Simulation summary

zinc-blende GaAs, platinum incorporated on the gallium sublattice (Pt_Ga), charge +1, spin 1, about Cs symmetry, nucleus: As with 1 Pt at 2.43 Å and 3 Ga at 2.46 to 2.50 Å, 2.43 Å from the atom with the most spin, mean of 2 alike / PBEsol on HSE06 geometries (remark: the ground state is unsure; sensitive to the k-mesh; the isotropic part lacks core polarization; in a test radical the isotropic part was over 25% off the all-electron value) / Fermi contact hyperfine constant of ⁷⁵As 39.2 MHz / ⁷⁵As anisotropic hyperfine constant b (A∥ = a + 2b) 21.3 MHz